Computed values

Crystal	Symmetry	System	measured	Functional	Result
Au-Cu compound Au3Cu2	R-3m	-	-	DFT-r2SCAN	elastic constant C33 172.9 GPa; elastic constant C44 17.10 GPa; Poisson's ratio (Hill average) 0.428; longitudinal speed of sound in a polycrystal 3.408 km/s; transverse speed of sound in a polycrystal 1.208 km/s; elastic Debye temperature 164.1 K
titanium indium tin carbide (Ti4InSnC2)	P-6m2	-	-	DFT-r2SCAN	elastic constant C33 272.9 GPa; elastic constant C44 98.83 GPa; Poisson's ratio (Hill average) 0.204; longitudinal speed of sound in a polycrystal 6.714 km/s; transverse speed of sound in a polycrystal 4.096 km/s; elastic Debye temperature 546.8 K
TaSiSe2	P63/mmc	-	-	DFT-HSE06	elastic constant C33 204.8 GPa; elastic constant C44 16.91 GPa; Poisson's ratio (Hill average) 0.277; longitudinal speed of sound in a polycrystal 4.120 km/s; transverse speed of sound in a polycrystal 2.288 km/s; elastic Debye temperature 275.3 K
aluminum tin selenide (Al2SnSe)	I-42d	-	-	DFT-r2SCAN	elastic constant C33 80.58 GPa; elastic constant C44 35.89 GPa; Poisson's ratio (Hill average) 0.272; longitudinal speed of sound in a polycrystal 4.811 km/s; transverse speed of sound in a polycrystal 2.691 km/s; elastic Debye temperature 297.9 K
Sc-Pd-Ag-Ga compound Sc4PdAg2Ga	R-3m	-	-	DFT-PBEsol	elastic constant C33 170.7 GPa; elastic constant C44 33.72 GPa; Poisson's ratio (Hill average) 0.337; longitudinal speed of sound in a polycrystal 4.788 km/s; transverse speed of sound in a polycrystal 2.377 km/s; elastic Debye temperature 299.8 K
lead bismuth oxide (PbBi2O6)	P-31m	keeping the CaBi2O6 lattice	-	DFT-PBEsol	elastic constant C33 105.3 GPa; elastic constant C44 47.94 GPa; Poisson's ratio (Hill average) 0.351; longitudinal speed of sound in a polycrystal 4.318 km/s; transverse speed of sound in a polycrystal 2.071 km/s; elastic Debye temperature 282.7 K
Pd5SnP	P4/mmm	-	-	DFT-PBEsol	elastic constant C33 262.3 GPa; elastic constant C44 46.56 GPa; Poisson's ratio (Hill average) 0.371; longitudinal speed of sound in a polycrystal 4.897 km/s; transverse speed of sound in a polycrystal 2.220 km/s; elastic Debye temperature 300.4 K
cesium potassium osmium oxide (CsKOsO4)	I-4	keeping the CsRbOsO4 lattice	-	DFT-r2SCAN	elastic constant C33 16.74 GPa; elastic constant C44 2.08 GPa; Poisson's ratio (Hill average) 0.362; longitudinal speed of sound in a polycrystal 2.183 km/s; transverse speed of sound in a polycrystal 1.014 km/s; elastic Debye temperature 113.5 K
Cs2N3Br	P4/mbm	-	-	DFT-r2SCAN	elastic constant C33 28.41 GPa; elastic constant C44 8.40 GPa; Poisson's ratio (Hill average) 0.273; longitudinal speed of sound in a polycrystal 2.708 km/s; transverse speed of sound in a polycrystal 1.514 km/s; elastic Debye temperature 165.6 K
cadmium(II) selenide	P63/mmc	initial structure: NiAs type	CdSe (P63mc): Poisson's ratio 0.37, longitudinal speed of sound 3.57 km/s (single crystal, low temperature, resonant Brillouin scattering), transverse speed of sound 1.54 km/s (single crystal, 300 K, piezoelectrically active shear mode), Debye temperature 181.7 K (at 0 K)	r2SCAN+D3(BJ)	elastic constant C33 127.5 GPa; elastic constant C44 8.75 GPa; Poisson's ratio (Hill average) 0.399; longitudinal speed of sound in a polycrystal 3.692 km/s; transverse speed of sound in a polycrystal 1.512 km/s; elastic Debye temperature 179.4 K
Pb4GeTe5	R-3m	-	-	DFT-PBEsol	elastic constant C33 70.71 GPa; elastic constant C44 48.83 GPa; Poisson's ratio (Hill average) 0.236; longitudinal speed of sound in a polycrystal 3.281 km/s; transverse speed of sound in a polycrystal 1.929 km/s; elastic Debye temperature 200.9 K
PbTaNO2	P4/mmm	keeping the BaTaNO2 lattice	-	DFT (LDA)	elastic constant C33 419.8 GPa; elastic constant C44 94.46 GPa; Poisson's ratio (Hill average) 0.266; longitudinal speed of sound in a polycrystal 5.572 km/s; transverse speed of sound in a polycrystal 3.147 km/s; elastic Debye temperature 439.4 K
HgCu8	I4/mmm	-	-	DFT-PBEsol	elastic constant C33 188.5 GPa; elastic constant C44 75.30 GPa; Poisson's ratio (Hill average) 0.359; longitudinal speed of sound in a polycrystal 4.544 km/s; transverse speed of sound in a polycrystal 2.133 km/s; elastic Debye temperature 309.6 K
CaTlO6I	P312	-	-	DFT-HSE06	elastic constant C33 98.68 GPa; elastic constant C44 33.90 GPa; Poisson's ratio (Hill average) 0.308; longitudinal speed of sound in a polycrystal 4.880 km/s; transverse speed of sound in a polycrystal 2.569 km/s; elastic Debye temperature 353.9 K
tantalum indium tin carbide (Ta4InSnC2)	P-6m2	-	-	DFT-HSE06	elastic constant C33 308.6 GPa; elastic constant C44 112.7 GPa; Poisson's ratio (Hill average) 0.273; longitudinal speed of sound in a polycrystal 4.987 km/s; transverse speed of sound in a polycrystal 2.787 km/s; elastic Debye temperature 370.3 K
magnesium cobalt copper boride (MgCoCu2B)	P4/mmm	-	-	DFT-PBEsol	elastic constant C33 351.4 GPa; elastic constant C44 35.73 GPa; Poisson's ratio (Hill average) 0.325; longitudinal speed of sound in a polycrystal 5.974 km/s; transverse speed of sound in a polycrystal 3.040 km/s; elastic Debye temperature 446.4 K
scandium thallium selenide (ScTlSe2)	R-3m	-	-	DFT-r2SCAN	elastic constant C33 87.69 GPa; elastic constant C44 29.27 GPa; Poisson's ratio (Hill average) 0.255; longitudinal speed of sound in a polycrystal 3.647 km/s; transverse speed of sound in a polycrystal 2.091 km/s; elastic Debye temperature 232.9 K
Li3NbO4	I4/mmm	-	-	vdW-DF2	elastic constant C33 75.57 GPa; elastic constant C44 91.83 GPa; Poisson's ratio (Hill average) 0.168; longitudinal speed of sound in a polycrystal 7.249 km/s; transverse speed of sound in a polycrystal 4.580 km/s; elastic Debye temperature 701.6 K
CaSbAsO6	P312	-	-	DFT-PBEsol	elastic constant C33 124.0 GPa; elastic constant C44 46.91 GPa; Poisson's ratio (Hill average) 0.279; longitudinal speed of sound in a polycrystal 6.272 km/s; transverse speed of sound in a polycrystal 3.472 km/s; elastic Debye temperature 495.9 K
Hf-Mo-Ga compound Hf4MoGa	P4/mcc	-	-	DFT-r2SCAN	elastic constant C33 181.7 GPa; elastic constant C44 60.49 GPa; Poisson's ratio (Hill average) 0.341; longitudinal speed of sound in a polycrystal 3.942 km/s; transverse speed of sound in a polycrystal 1.935 km/s; elastic Debye temperature 238.5 K
Cs2YScS4	P-3m1	-	-	DFT-r2SCAN	elastic constant C33 98.00 GPa; elastic constant C44 26.18 GPa; Poisson's ratio (Hill average) 0.251; longitudinal speed of sound in a polycrystal 4.634 km/s; transverse speed of sound in a polycrystal 2.673 km/s; elastic Debye temperature 292.5 K
Ta-Zr-W compound TaZr4W5	P4/mmm	-	-	DFT-HSE06	elastic constant C33 227.7 GPa; elastic constant C44 50.00 GPa; Poisson's ratio (Hill average) 0.391; longitudinal speed of sound in a polycrystal 4.234 km/s; transverse speed of sound in a polycrystal 1.792 km/s; elastic Debye temperature 229.1 K
In4AlP3Sb2	I-4m2	-	-	DFT-PBEsol	elastic constant C33 81.59 GPa; elastic constant C44 35.96 GPa; Poisson's ratio (Hill average) 0.290; Vickers hardness (empirical estimate) 4.271 GPa; longitudinal speed of sound in a polycrystal 4.416 km/s; transverse speed of sound in a polycrystal 2.401 km/s
barium ruthenium bismuth phosphide (BaRu2BiP)	I4mm	-	-	HSE12s	elastic constant C33 62.42 GPa; elastic constant C44 32.59 GPa; Poisson's ratio (Hill average) 0.292; longitudinal speed of sound in a polycrystal 3.703 km/s; transverse speed of sound in a polycrystal 2.006 km/s; elastic Debye temperature 235.1 K